According to r2SCAN, In4Ga2As3Sb3 (P3m1) (uniaxially strained by -0.5% along [1-100]) has an average Poisson strain of 0.128 %.
At the r2SCAN level, FeCu4S4 (I-42m) (uniaxially strained by +3% along [001]) shows an average Poisson strain of -1.085 %.
According to rev-vdW-DF2, hexagonal MoTe2 (uniaxially strained by +2.25% along [1-100]) has an average Poisson strain of -0.482 %.
According to r2SCAN, InBPSb (R3m) (uniaxially strained by -1% along [0001]) has an average Poisson strain of 0.194 %.
At the r2SCAN level, GaAlN2 (R-3m) (uniaxially strained by +0.75% along [0001]) shows an average Poisson strain of -0.080 %.
At the r2SCAN level, 9R-BaRuO3 (R-3m) (uniaxially strained by -1.6% along [0001]) shows an average Poisson strain of 0.442 %.
At the HSE06 level, Mg4ZnSe5 (R3m) (uniaxially strained by +1.5% along [1-100]) shows an average Poisson strain of -0.478 %.
According to r2SCAN, NaAlAsH (P6_3mc) (uniaxially strained by -1% along [11-20]) has an average Poisson strain of 0.266 %.
At the HSE06 level, MgCN2 (R-3m) (uniaxially strained by +0.5% along [0001]) shows an average Poisson strain of -0.147 %.
At the r2SCAN level, rhombohedral Al4C3 (uniaxially strained by -1.5% along [1-100]) shows an average Poisson strain of 0.327 %.
At the r2SCAN level, PbTa2O6 (P4/mmm) (uniaxially strained by +1.5% along [001]) shows an average Poisson strain of -0.381 %.
At the r2SCAN level, beta-TeO3 (uniaxially strained by +2% along [0001]) shows an average Poisson strain of -0.850 %.